Calculations on the reaction Rh* + 2 Hhfac(g) → Rh(hfac)2(g) + H2(g) at the added Rh atom (originally bonded to 3 Rh) on Rh(111) slab with an adatom (in-plane supercell area: 1.55 nm2) with rev-vdW-DF2//r2SCAN+rVV10 (remark: not checked against measurements; its electronic state is in doubt; r2SCAN+rVV10's magnetism here may be an artefact) yield a ΔE_overall per atom removed of 0.19 eV. With ωB97M-V//r2SCAN+rVV10, we obtain for the reaction Al* + 3 F* + CO(g) → Al vacancy + AlF3(CO)(g) at a top Al atom (originally bonded to 2 O and 2 F) on a-Al2O3 surface, F surface density 7.2 nm⁻² (in-plane supercell area: 1.11 nm2) (remark: not checked against measurements; one patch of a glass that a learned potential made; the surface is metastable, as it has a lower form) a ΔE_overall per atom removed of 2.54 eV. Calculations on the reaction Sn* + 4 F* + HCl(g) → Sn vacancy + SnF3Cl(g) + HF(g) at a top Sn atom (originally bonded to 6 F) on (001) facet of SnF4 (in-plane supercell area: 1.65 nm2) with r2SCAN+rVV10 (remark: this method missed its lab check on which materials etch) yield a ΔE_overall per atom removed of 4.15 eV. Calculations on the etch reaction GaF3(s) + 3 HCOOH(g) → Ga(HCOO)3(g) + 3 HF(g) of GaF3 in its bulk form in R-3c with r2SCAN+rVV10 yield a ΔE_overall per atom removed of 2.20 eV. With HSE06-D3(BJ)//r2SCAN+rVV10, we obtain for the reaction Ti* + 4 F* + 4 Al(CH3)3(g) → Ti vacancy + Ti(CH3)4(g) + 4 AlF(CH3)2(g) at a top Ti atom (originally bonded to 4 O and 2 F) on fluorinated anatase TiO2(101) surface bearing 10.3 F per nm² (in-plane supercell area: 1.16 nm2) (remark: r2SCAN+rVV10 missed its lab check on which materials etch) a ΔE_overall per atom removed of 4.30 eV. Calculations on the reaction Ni* + 2 Cl* + 2 PEt3(g) → Ni vacancy + NiCl2(PEt3)2(g) at a top Ni atom (originally bonded to 5 Cl) on (10-14) facet of NiCl2 (in-plane supercell area: 1.44 nm2) with HSE06-D3(BJ)//r2SCAN+rVV10 (remark: not checked against measurements; another spin state is close in energy) yield a ΔE_overall per atom removed of 0.09 eV. Calculations on the reaction Hf* + 4 Cl* + PEt3(g) → Hf vacancy + HfCl4(PEt3)(g) at a top Hf atom (originally bonded to 4 O and 3 Cl) on chlorinated monoclinic HfO2(-111) surface at a Cl coverage of 9.2 nm⁻² (in-plane supercell area: 1.31 nm2) with RPBE//r2SCAN+rVV10 (remark: not checked against measurements; includes the strain of a crowded layer; may include a rearrangement of the surface) yield a ΔE_overall per atom removed of -2.90 eV. With RPBE//r2SCAN+rVV10, we obtain for the reaction Al* + 3 F* + SiH4(g) → Al vacancy + AlHF2(g) + SiH3F(g) at a top Al atom (originally bonded to 5 F) on α-AlF3(11-20) (1.39 nm² cell) (remark: r2SCAN+rVV10 missed its lab check on which materials etch) a ΔE_overall per atom removed of 2.69 eV.